Simulation summary

We ran HSE06-D3(BJ)//r2SCAN+rVV10 on the reaction H* + H* → H2(g) (recombinative desorption) at the two atoms of one dimer (Ge-H and Ge-H) on otherwise clean 1 ML Ge/Si(001)-(2×1) (A = 2.36 nm² per surface cell) (remark: not checked against measurements; other bonds change too; the surface rearranged as it relaxed) and found that its reaction energy with products at infinite separation is 1.26 eV, its ΔEr to the adsorbed product state, prior to desorption is 1.14 eV and its desorption energy of the gas-phase product is 0.11 eV.

We ran optB88-vdW//rev-vdW-DF2 on 1,3-cyclohexadiene dissociation (C6H8* → cyclo-CH2CHCHCHCHCH* + H*) on Ir(111) (chd: 1,3-cyclohexadiene) (remark: not checked against measurements) and found that its surface reaction energy ΔE, each adsorbate in its own cell is -0.42 eV.

We ran rev-vdW-DF2//r2SCAN+rVV10 on the reaction Ru(dmbd)(CO)3 → C9H9O3Ru* + H* (by C-H scission; Ru(dmbd)(CO)3 = tricarbonyl(2,3-dimethylbutadiene)ruthenium) at a full inhibitor layer of ethanol (bound by EtOH → C2H5O* + ½ H2; 5.7 per nm²) on bare ruthenium(0001) (A = 1.57 nm² per cell) (remark: not checked against measurements; the inhibitors move aside, over an unknown barrier) and found that its reaction energy before product desorption, relative to the separated reactants is 0.84 eV.

When Al(Me-amd)(C2H5)(ads) → Al(C2H5)(ads) + Me-amd(ads) on IrAl(110) (Al/Ir-terminated) (Me-amd: N,N'-dimethylacetamidinate) is calculated with rev-vdW-DF2 (remark: this method puts whole depositions too far uphill), the surface reaction energy ΔE, each adsorbate in its own cell is -0.02 eV.

When ring cleavage of surface-bound cyclo[C(CH3)(O)CHCHCHCHCH] to give the open-chain species CH3C(O)CHCHCHCHCH* on Mo(110) is calculated with RPBE//rev-vdW-DF2 (remark: not checked against measurements), the surface reaction energy ΔE, each adsorbate in its own cell is -0.41 eV.

When the ligand transfer O* + SF4 → O-SF3* + F*, which hands F to a top Ti atom (originally bonded to 5 O) on bare anatase TiO2(101) (surface area of 1.55 nm² per cell) is calculated with ωB97M-V//r2SCAN+rVV10 (remark: not checked against measurements), the reaction energy referenced to the separated reactants is -1.03 eV and the lowest reaction energy found among the sites, separated reactants to product is -1.14 eV.

We ran r2SCAN+rVV10//rev-vdW-DF2 on the reaction MoBr* + H* → Mo* + HBr* on Mo/N-terminated β-Mo2N(001) (remark: this method puts whole depositions too far uphill) and found that its surface reaction energy ΔE, each adsorbate in its own cell is 2.65 eV.

We ran r2SCAN+rVV10 on the reaction O-H* + MoO2Cl2 → O-MoO2Cl* + HCl at a full inhibitor layer of pivalic acid (bound by tBuCOOH + OH* → C5H9O2* + H2O; 3.6 per nm²) on amorphous Al2O3 surface bearing 7.2 OH groups per nm² (A = 1.11 nm² per cell) (remark: not checked against measurements; one patch of a glass that a learned potential made; other bonds change too; the slab has a lower form) and found that its E(separated products) − E(separated reactants) is 2.16 eV.

We ran RPBE//rev-vdW-DF2 on SiClF2(ads) → SiClF(ads) + F(ads) on Si-terminated NiSi2(111) (remark: not checked against measurements) and found that its surface reaction energy ΔE, each adsorbate in its own cell is 0.25 eV.

When N–O bond cleavage in adsorbed NO, leaving N* and O*, on CoSi(100) with mixed Co/Si termination is calculated with RPBE//rev-vdW-DF2 (remark: not checked against measurements), the surface reaction energy ΔE, each adsorbate in its own cell is -0.88 eV.

We ran rev-vdW-DF2 on the step in which adsorbed AlH(CH3)2 and adsorbed RhCl3 react to give adsorbed AlH(CH3)2Cl and adsorbed RhCl2 on Al/Rh-terminated RhAl(110) (remark: this method puts whole depositions too far uphill; a bond is so stretched that an adsorbate may be little more than its pieces) and found that its surface reaction energy ΔE, each adsorbate in its own cell is -0.98 eV.

When the reaction [CHO2]* + MoO2Cl2 → Cl* + [CHO2]MoO2Cl at a full inhibitor layer of HCOOH (bound by HCOOH + OH* → CHO2* + H2O; 4.1 per nm²) on amorphous SiO2 surface bearing 4.1 OH groups per nm² (A = 1.45 nm² per cell) is calculated with HSE06-D3(BJ)//r2SCAN+rVV10 (remark: not checked against measurements; one patch of a glass that a learned potential made; the slab has a lower form), the reaction energy before product desorption, relative to the separated reactants is -0.31 eV and the E(separated products) − E(separated reactants) is 0.40 eV.

When Al(CH3CH(CH2)CH3)Cl* decomposition to AlCl* and CH3CH(CH2)CH3* on the Al termination of Al3Ti(110) is calculated with r2SCAN+rVV10//rev-vdW-DF2 (remark: this method puts whole depositions too far uphill), the surface reaction energy ΔE, each adsorbate in its own cell is 0.53 eV.

When the reaction RhO(chd)* → Rh(chd)* + O* on Rh(211) (chd: 1,3-cyclohexadiene) is calculated with optB88-vdW//rev-vdW-DF2 (remark: this method puts whole depositions too far uphill), the surface reaction energy ΔE, each adsorbate in its own cell is -0.38 eV.

When CH3C(N)NH2(ads) → CH3C(N)NH(ads) + H(ads) on the Co(0001) surface is calculated with optB88-vdW//rev-vdW-DF2 (remark: not checked against measurements), the surface reaction energy ΔE, each adsorbate in its own cell is -0.04 eV.

When the MoF5* + Si* -> MoF4* + SiF* step on the Si-terminated tetragonal MoSi2(112) slab is calculated with RPBE//rev-vdW-DF2 (remark: this method puts whole depositions too far uphill; the surface itself rearranges), the surface reaction energy ΔE, each adsorbate in its own cell is -0.42 eV.